Calculated properties

[rev-vdW-DF2] HI* dissociation into H* and I* on PF3-covered Mo(110) (PF3 coverage 3.6 nm⁻²), 1.12 nm² cell (remark: the saddle is mainly another motion than the bond's breaking): I-H separation at the saddle point for the dissociating bond = 1.71 Å, rigid-slab imaginary frequency at the first-order saddle point, given as a positive number = 134 cm⁻¹, net atomic Bader charges summed over the adsorbate in the transition state = 0.05 e, ZPE correction to the forward barrier = -0.03 eV
[rev-vdW-DF2] the reaction HI* → H* + I* on Al-terminated Al3Ti(110) precovered with 6.4 I per nm², 1.4 nm² cell (remark: the layer has a lower arrangement that the search missed): I-H separation at the saddle point for the dissociating bond = 1.83 Å, rigid-slab imaginary frequency at the first-order saddle point, given as a positive number = 146 cm⁻¹, net atomic Bader charges summed over the adsorbate in the transition state = -0.35 e, ZPE correction to the forward barrier = -0.08 eV
[rev-vdW-DF2] HI* → H* + I* on mixed Ni/Si-terminated NiSi(111), I-precovered at 6.0 per nm², 1.16 nm² cell: I-H separation at the saddle point for the dissociating bond = 2.11 Å, rigid-slab imaginary frequency at the first-order saddle point, given as a positive number = 423 cm⁻¹, net atomic Bader charges summed over the adsorbate in the transition state = -0.40 e, ZPE correction to the forward barrier = -0.04 eV